Computed values

the reaction Ru(acac)2(CO)2(g) + 18 N2O(g) → Ru(s) + 12 CO2(g) + 7 H2(g) + 18 N2(g) (acac: acetylacetonate) was studied in r2SCAN+rVV10//rev-vdW-DF2 (remark: this method missed its lab check, putting depositions too far uphill), where its reaction energy (electronic) equals -40.46 eV, its ΔG_rxn (200 °C, each gas at 1 bar) equals -54.40 eV, its ΔG_rxn (300 °C, each gas at 1 bar) equals -56.84 eV and its ΔG_rxn (400 °C, each gas at 1 bar) equals -59.33 eV. the reaction Mo(N(CH3)2)4(g) + 4 (CH3)2NNH2(g) → Mo(s) + 4 CH3NCH2(g) + 8 HCN(g) + 14 H2(g) was studied in optB88-vdW//rev-vdW-DF2 (remark: this method missed its lab check, putting depositions too far uphill), where its reaction energy (electronic) equals 14.63 eV, its ΔG_rxn (200 °C, each gas at 1 bar) equals -3.14 eV, its ΔG_rxn (300 °C, each gas at 1 bar) equals -6.07 eV and its ΔG_rxn (400 °C, each gas at 1 bar) equals -9.03 eV.